Calculated properties

monoclinic HfO2 (P21/c), Se on O's site, charge 0, on the O site with 3 Hf at 2.04 to 2.14 Å | r2SCAN (remark: such values missed their lab check, which had only other elements; the frozen core may make Hf's shifts 10 to 20% too large) | initial-state Hf 4f binding-energy shift from the perfect crystal (mean over 2 atoms 2.4 Å from the defect's centre) -0.10 eV | initial-state Hf 4f binding-energy shift from the perfect crystal (one atom 2.6 Å from the defect's centre) 0.13 eV | initial-state Hf 4f binding-energy shift from the perfect crystal (one atom 2.9 Å from the defect's centre) 0.06 eV | initial-state Hf 4f binding-energy shift from the perfect crystal (one atom 3.2 Å from the defect's centre) 0.09 eV | initial-state Hf 4f binding-energy shift from the perfect crystal (one atom 3.4 Å from the defect's centre) 0.19 eV